First-principles data

- W(110) (clean surface), reaction [C2H3O2]* + Mo(MeCp)(CO)2(NO) → [C2H3O2]Mo(MeCp)(CO)(NO)* + CO (Mo(MeCp)(CO)2(NO) = dicarbonyl(methylcyclopentadienyl)(nitrosyl)molybdenum) at a full inhibitor layer of acetic acid (bound by AcOH → C2H3O2* + ½ H2; 7.4 per nm²), less one molecule per cell,, 1.48 nm² surface unit cell: r2SCAN+rVV10 (remark: not checked against measurements; an unconfirmed saddle) transition-state energy relative to the separated reactants 1.79 eV, activation energy Ea referenced to the adsorbed state 2.28 eV
- amorphous SiO2 with 4.1 OH per nm², reaction OH* + Si(nBu)(OH)3 → C4H11O3Si* + H2O (Si(nBu)(OH)3 = butyltrihydroxysilane), 1.45 nm² cell: ωB97M-V//r2SCAN+rVV10 (remark: r2SCAN+rVV10 missed its lab check on barriers; one patch of a glass that a learned potential made; the reference surface relaxed to a lower form; the slab has a lower form) transition-state energy relative to the separated reactants 0.16 eV
- amorphous HfO₂ film surface with an areal OH density of 6.7/nm², reaction Hf(NMe2)4 → HfC8H24N4(H)* (in which the surface's O-H bond parts, with what it took from the surface in brackets; Hf(NMe2)4 = tetrakis(dimethylamido)hafnium) at a full inhibitor layer of hexanethiol (bound by HexSH + OH* → C6H13S* + H2O; 4.2 per nm²), less one molecule per cell,, 1.19 nm² surface unit cell: HSE06-D3(BJ)//r2SCAN+rVV10 (remark: not checked against measurements; from a constrained structure, not a true saddle; one patch of a glass that a learned potential made; the reference layer relaxed to a lower form; the top may be a constrained point on the way into the layer) transition-state energy relative to the separated reactants -0.42 eV, increase in TS energy caused by the inhibitor, relative to the uninhibited surface, each at its best site 2.06 eV
- bare Cu(111), reaction HfCp(NMe2)3 → Hf(C5H5)(NMe2)2* + NMe2* (HfCp(NMe2)3 = (cyclopentadienyl)tris(dimethylamido)hafnium) at a full inhibitor layer of hexanethiol (bound by HexSH → C6H13S* + ½ H2; 6.1 per nm²), less one molecule per cell,, 1.48 nm² cell: r2SCAN+rVV10 (remark: not checked against measurements; a lower path may exist; a surface atom is drawn up, over an unknown barrier; from a constrained structure, not a true saddle; the inhibitors move aside, over an unknown barrier) transition-state energy relative to the separated reactants 6.89 eV, activation energy Ea referenced to the adsorbed state 7.49 eV, increase in TS energy caused by the inhibitor, relative to the uninhibited surface, each at its best site 7.66 eV
- amorphous Al2O3 with 7.2 OH per nm², reaction BCl3 → BCl2* + Cl*, 1.11 nm² cell: ωB97M-V//r2SCAN+rVV10 (remark: r2SCAN+rVV10 missed its lab check on barriers; one patch of a glass that a learned potential made; other bonds change too; the slab has a lower form) transition-state energy relative to the separated reactants -1.48 eV
- amorphous Si₃N₄, surface groups: 4.3 NH₂/nm² + 4.3 NH/nm², reaction Mo(CO)6 → MoC6O6(NH2)* (in which the surface's Si-N bond parts, with what it took from the surface in brackets) at a full inhibitor layer of pivalic acid (bound by tBuCOOH + NH2* → C5H9O2* + NH3; 3.4 per nm²), 1.16 nm² surface unit cell: ωB97M-V//r2SCAN+rVV10 (remark: not checked against measurements; from a constrained structure, not a true saddle; its edge-sharing tetrahedra may be unusually reactive; one patch of a glass that a learned potential made; the slab has a lower form) transition-state energy relative to the separated reactants 4.66 eV, activation energy Ea referenced to the adsorbed state 5.08 eV, increase in TS energy caused by the inhibitor, relative to the uninhibited surface, each at its best site 3.50 eV
- bare Ru(0001), reaction HfCp(NMe2)3 → Hf(C5H5)(NMe2)2* + NMe2* (HfCp(NMe2)3 = (cyclopentadienyl)tris(dimethylamido)hafnium) at a full inhibitor layer of 1,2,4-triazole (bound by triazole → C2H3N3*; 3.8 per nm²), less one molecule per cell,, 1.57 nm² cell: rev-vdW-DF2//r2SCAN+rVV10 (remark: not checked against measurements; an unconfirmed saddle) transition-state energy relative to the separated reactants 0.10 eV, activation energy Ea referenced to the adsorbed state 1.14 eV, increase in TS energy caused by the inhibitor, relative to the uninhibited surface, each at its best site 1.87 eV
- Mo(110) (clean surface), reaction MoO2Cl2 → MoO2Cl* + Cl* at a full inhibitor layer of methanesulfonic acid (bound by MeSO3H → CH3SO3* + ½ H2; 5.9 per nm²), less one molecule per cell,, 1.54 nm² surface unit cell: rev-vdW-DF2//r2SCAN+rVV10 (remark: not checked against measurements; its electronic state is in doubt; the inhibitors move aside, over an unknown barrier; the reference layer relaxed to a lower form) transition-state energy relative to the separated reactants -0.46 eV, activation energy Ea referenced to the adsorbed state 0.68 eV